beta-Ga2O3 in C2/m, Sc on Ga's site, in its lowest form at each charge by hybrid DFT (HSE06) (remark: not checked against measurements) -> change in formation energy at a hydrostatic volume change of -1.5% (charge 0) 105 meV, change in formation energy at a hydrostatic volume change of +1.5% (charge 0) -102 meV, change in formation energy at -2% biaxial strain in the (001) plane (charge 0) 203 meV, change in formation energy at +2% biaxial strain in the (001) plane (charge 0) -207 meV, change in formation energy at -1% strain under uniaxial stress along [100] (charge 0) 25 meV, change in formation energy at +1% strain under uniaxial stress along [100] (charge 0) -24 meV
F atom elimination from C₂F₄ upon gas-phase electron capture to leave the C₂F₃⁻ anion, parent molecule: tetrafluoroethylene by r2SCAN-D4//ωB97X-D3(BJ) (remark: not checked against measurements) -> thermochemical threshold energy at 0 K 3.20 eV
the gas-phase ion-pair formation e⁻ + SiHCl2 → SiHCl⁺ + Cl⁻ + e⁻ by B2GP-PLYP-D3(BJ)//ωB97X-D3(BJ) (remark: not checked against measurements) -> thermochemical threshold energy at 0 K 8.87 eV
W monomer on Rh(100) by r2SCAN+rVV10 (remark: the adatom is metastable, as it's lower once it enters or rearranges the surface; the program warned about an electronic state) -> distance to the nearest Rh atom (at its lowest site) 2.37 Å, height above the clean surface's outermost atom (at its lowest site) 1.48 Å, Bader charge (at its lowest site) 0.82 e, magnitude of its Hirshfeld spin moment (at its lowest site) 0.00 μB